When TaSi3C4 (P3m1, trigonal) is calculated with PET-OMat-S (machine-learned potential), the lowest Γ-point phonon frequency excluding acoustic modes (imaginary reported as negative) is 88.76 cm⁻¹.

When the TaW2 (001) surface (Fmmm, orthorhombic) (thickness t = 13.5 Å) is calculated with DFT-r2SCAN, the calculated energy gap is 0.00 eV.

We ran LAK on alpha-PbF2 (Pnma, orthorhombic) (remark: doubtful: it includes the strain energy of another functional's geometry) and found that its heat of formation is -2.84 eV/atom. Experiment gives it a formation enthalpy of -664 kJ/mol, or -2.294 eV/atom (orthorhombic).

When the Ni3Sn4 (001) surface (C2/m, monoclinic) (thickness t = 9.9 Å) is calculated with DFT (LDA), the γ_surf is 1.16 J/m^2.